Computed values

| Crystal | Symmetry | System | Theory | Overall reaction energy per atom removed [eV] |
|---|---|---|---|---|
| HfO2 bulk phase | P21/c | etch reaction HfO2(s) + 4 Hacac(g) → Hf(acac)4(g) + 2 H2O(g) | r²SCAN+rVV10 | -0.03 |
| NiCl2 bulk phase | R-3m | etch reaction NiCl2(s) + 2 THF(g) → NiCl2(THF)2(g) | r²SCAN+rVV10 | 0.59 |